| compound | symmetry | system | theory | remark | result |
|---|---|---|---|---|---|
| zinc-blende BP | - | O substituting for P (O_P), charge +1, defect conc. 1E20 cm-3, w/o free-carrier scattering | HSE06 (partly with r²SCAN force constants) + T-matrix and Boltzmann transport | the same calculation in r2SCAN missed its lab check on dopants that give free carriers | lattice thermal conductivity at 200 K 362 W/(m K); lattice thermal conductivity at 400 K 174 W/(m K); lattice thermal conductivity at 600 K 124 W/(m K) |
| COOH adsorbed on the (0001) face of ruthenium already covered with 1.3 cyclopentadienyl ligands per square nanometer | - | simulation cell of 1.59 nm² in the surface plane | optB88-vdW//rev-vdW-DF2 | the same calculation in rev-vdW-DF2 missed its lab check on clean surfaces; the clean surface's cell may differ in width | change in adsorption energy from the clean surface (positive if weaker) -0.13 eV |
| Y in place of Zr paired with a vacancy of O at the 180° domain wall on (010) in polar orthorhombic (Pca21) ZrO2 | - | with the tetragonal pattern kept and the polar layers in register, charge +1, defect at (0, 0, 0) and (-0.25, -0.25, 0.25) of the non-polar parent's cell, 3-fold O site, one defect per 54 Å² of wall, wall moving with oxygen staying in its cation tetrahedron | PBEsol on r²SCAN+rVV10 geometries | not checked against measurements; the wall slides freely from some places; only estimated from the clean wall's barrier; uncorrected for its images' field, which can attract the wall | highest overall climb for the wall to pass the defect (easier direction) 1.104 eV; highest overall climb for the wall to pass the defect (harder direction) 1.138 eV |
| F on O's site in amorphous Ga-Zn oxide (Ga:Zn = 1:1) | - | at an O site originally bonded to Ga at 1.80 Å, Zn at 1.85 Å, Zn at 1.96 Å, Fermi level at the conduction band minimum, against ½F2 and ½O2 | HISS | a learned potential made the glass; not checked against measurements; one site in one model; includes a lasting rearrangement of the glass | formation energy (charge +1) 0.31 eV |
| hydrogenated amorphous SiCN with 39 atomic percent hydrogen (simulated as Si36N22C28H54) | - | reaction Si-CH3 + H2S → Si-SH + CH4 of one molecule with one Si-CH3 bond, at one 1.87 Å bond picked for a low product, with the attacked Si bonded to 2 N and 2 C, and the leaving C to 3 H and 1 Si at angles of 109°, 110° and 114° to the bond, in the product | r²SCAN+rVV10 | the glass is a bond-switching model | distance from the attacked Si to the molecule's S 2.18 Å |
| amorphous SiO2 with 4.1 OH per nm² | - | reaction O-H* + MoO2Cl2 → O-MoO2Cl* + HCl at a full inhibitor layer of acetic acid (bound by AcOH + OH* → C2H3O2* + H2O; 3.4 per nm²), less one molecule per cell,, 1.45 nm² cell | HSE06-D3(BJ)//r²SCAN+rVV10 | not checked against measurements; an unconfirmed saddle; one patch of a glass that a learned potential made; the slab has a lower form | transition-state energy (relative to the separated reactants) -0.05 eV; activation barrier (from the adsorbed state) 0.81 eV |
| B- and P-doped silica glass with B:P:Si = 3:2:14 (simulated as Si28B6P4O75) | - | one NO molecule, most favorable site in one cell, center to nearest glass atom 3.02 Å before insertion, shortest contact after insertion 2.90 Å for N–O | r²SCAN+rVV10 | not checked against measurements; the glass is a bond-switching model; the search can miss sites where the gas takes an electron or reacts | solution energy (from the free gas, negative if bound) -0.37 eV; zero-point correction to the solution energy 0.03 eV |
| gas-phase dissociation GaMe3(OH2)⁺ → GaMe3 + H2O⁺ | - | - | ωB97M-V//ωB97X-D3(BJ) | not checked against measurements | dissociation energy at 0 K 4.94 eV |
| amorphous Si3N4 with 4.3×10¹⁴ cm⁻² NH2 and 4.3×10¹⁴ cm⁻² NH | - | reaction Ru(tmm)(CO)3 → Ru(tmm)(CO)2* + CO (Ru(tmm)(CO)3 = tricarbonyl(trimethylenemethane)ruthenium) at a full inhibitor layer of 2,2,6,6-tetramethyl-3,5-heptanedione (enol) (bound by Hthd + NH2* → C11H19O2* + NH3; 1.7 per nm²), less one molecule per cell,, 1.16 nm² surface unit cell, gas-phase pressure of 10 Pa | transition-state theory on HSE06-D3(BJ)//r²SCAN+rVV10 | not checked against measurements; its edge-sharing tetrahedra may be unusually reactive; one patch of a glass that a learned potential made; the reference layer relaxed to a lower form; the slab has a lower form; with estimated vibrations | Arrhenius activation energy of the reaction from the adsorbed state (250 °C) 1.81 eV; log10 of the rate constant of the reaction from the adsorbed state in s⁻¹ (250 °C) -4.0; log10 of the reverse rate constant in s⁻¹ (250 °C) 6.6; Arrhenius activation energy of desorption of the gaseous product (250 °C) 0.18 eV; log10 of the rate constant of desorption of the gaseous product in s⁻¹ (250 °C) 12.5; log10 of the reaction probability per collision (250 °C) -15.0 |
| diamond cubic Si | Fd-3m | Au on Si's site next to C on Si's site, charge -1, spin 1, about C3v symmetry, nucleus: Si with 4 Si at 2.36 Å, 7.69 Å from the atom with the most spin, mean of 6 alike | PBEsol on HSE06 geometries | the isotropic part lacks core polarization | isotropic ²⁹Si hyperfine coupling a -3.71 MHz; axial ²⁹Si hyperfine coupling b (A∥ = a + 2b) -1.06 MHz |
| amorphous In-Zn-O with In:Zn = 1:1 | - | O atom (bonded to 1 In and 3 Zn; 3.26 Å from the defect) at interstitial H (charge +1; as a hydroxyl; nearest metals Zn at 2.4 Å, In at 2.5 Å, Zn at 2.6 Å, In at 2.7 Å and Zn at 2.7 Å) | HSE06 on r²SCAN geometries | such values missed their lab check; a learned potential made the glass; includes a lasting rearrangement of the glass | quadrupole coupling C_Q of ¹⁷O 1.98 MHz |
| C2H4 adsorbed on Ir(111) | - | simulation cell of 1.03 nm² in the surface plane | r²SCAN+rVV10//rev-vdW-DF2 | - | mean adsorption energy per adsorbate (negative if bound) (1.0 per nm²) -1.60 eV; mean adsorption energy per adsorbate (negative if bound) (1.9 per nm²) -1.58 eV; mean adsorption energy per adsorbate (negative if bound) (2.9 per nm²) -1.55 eV; mean adsorption energy per adsorbate (negative if bound) (3.9 per nm²) -1.54 eV; mean adsorption energy per adsorbate (negative if bound) (4.8 per nm²) -1.44 eV; mean adsorption energy per adsorbate (negative if bound) (5.8 per nm²) -1.36 eV |
| Ta(NH)F4 adsorbed on the N termination of epsilon-TaN(10-11) | - | - | optB88-vdW//rev-vdW-DF2 | the same calculation in rev-vdW-DF2 missed its lab check; some starts fell apart, so it may be short-lived | formation energy (against Ta(s), HF(g), NH3(g) and H2(g)) -9.04 eV |
| amorphous In-Ga-O with In:Ga = 2:1 | - | Ga atom (bonded to 5 O; 3.15 Å from the defect) at an O vacancy (charge +2; the missing O was bonded to 3 In and 1 Ga; nearest metals In at 2.1 Å, Ga at 2.1 Å, In at 2.4 Å, In at 2.7 Å and Ga at 3.1 Å) | HSE06 on r²SCAN geometries | such values missed their lab check; a learned potential made the glass | quadrupole coupling C_Q of ⁷¹Ga -23.4 MHz |
| InGaZnO4 (amorphous, quench rate = 270 K/ps) | - | In atom (bonded to 4 O; 3.61 Å from the defect) at an O vacancy holding one H (charge +1; as H on metal; the missing O was bonded to 2 In and 2 Zn; nearest metals Zn at 2.0 Å, Zn at 2.0 Å, In at 2.1 Å, Zn at 3.2 Å and Ga at 3.3 Å) | r2SCAN meta-GGA | such values missed their lab check, which had only other elements; a learned potential made the glass; includes a lasting rearrangement of the glass | quadrupole coupling C_Q of ¹¹⁵In 152 MHz; field-gradient asymmetry η 0.57 |
| single O atom inserted into amorphous Ru50Ta50 | - | average over simulation cells | r²SCAN on a learned potential's geometries | a learned potential made the glass | mean hop length along the easiest endless path 1.6 Å |
| tetragonal Ca1 Ge2 Ni2 | I4/mmm, tetragonal | - | r2SCAN meta-GGA | not checked against measurements | share of the Fermi surface area (open sheets) 93 %; share of the Fermi surface area (closed hole pockets) 7 % |
| dissociation of adsorbed SiH2Cl2 into adsorbed SiH2Cl and Cl on the I-covered, Si-terminated NbSi2(10-12) surface (5.2 I nm⁻²) | - | simulation cell of 1.53 nm² in the surface plane | rev-vdW-DF2 | this method missed its lab check on clean surfaces' barriers; the surface itself rearranges | activation barrier from the adsorbed reactant 1.13 eV; reverse activation barrier from the separately adsorbed products 1.71 eV; energy of the transition state relative to the gas-phase reactant 0.61 eV |
| Si dangling bond (backed by three O) with added F near the interface of nitrided SiO2 on Si(001) | - | 5.9 angstroms inside the SiO2 (amorphous) from interface 1 | r2SCAN meta-GGA | one site in one model; the site was built around H, so may be tight; a lower structure may be missing; not checked against measurements | binding energy (positive if bound) relative to a free F atom (charge 0 before and after) 6.81 eV; binding energy (positive if bound) relative to a free F atom (Fermi level at the VBM of Si) 6.81 eV; binding energy (positive if bound) relative to a free F atom (Fermi level at mid-gap of Si) 6.81 eV; binding energy (positive if bound) relative to a free F atom (Fermi level at the CBM of Si) 6.81 eV |
| bare α-Al2O3(0001) | - | surface Al atom (bonded to 3 O, and to N of the adsorbate; 0.3 Å above the adsorbate-free surface's top heavy atom) beside intact adsorbed pyridine, coverage 0.73 per nm² | PBEsol ΔSCF on r²SCAN+rVV10 geometries | - | core-level Al 2p3/2 binding-energy shift (relative to the substrate's own line) -0.39 eV |
| Y/Ta co-substituted Pca2₁ HfO2 (Y on 12.5% of cation sites, Ta on 12.5% of cation sites) | - | stress-free, single Hf24Y4Ta4O64 special quasirandom structure, lowest-barrier path found without constraints for polarization reversal in 32 formula units | r²SCAN+rVV10 | - | volume per cation site (at the transition state) 33.76 Å³; calculated band gap (at the transition state) 4.24 eV |
| otherwise H-covered 4H-SiC(0001) with bilayer steps | - | reaction F* + H* → HF(g) (recombinative desorption) at an atom of a step's edge and the lower terrace's nearest (C-F and Si-H), 2.62 nm² cell | RPBE//r²SCAN+rVV10 | r2SCAN+rVV10 missed its lab check on barriers | activation barrier 2.43 eV; reverse barrier (from the adsorbed products) 0.84 eV |
| Zn/Si co-substituted wurtzite GaN with cation-site fractions of 16.7% Zn and 16.7% Si | - | (0001) epitaxial film, 0% biaxial strain, alloy modeled by one Ga32Zn8Si8N48 SQS | r²SCAN+rVV10 | not checked against measurements | static permittivity perpendicular to c (at fixed strain) 9.94; static permittivity along c (at fixed strain) 10.88 |
| CHCCCH2CHC* + O* → CHCCCHCHC* + OH* step on the (211) surface of Rh | - | - | optB88-vdW//rev-vdW-DF2 | not checked against measurements | reaction energy (each species adsorbed separately) -0.19 eV |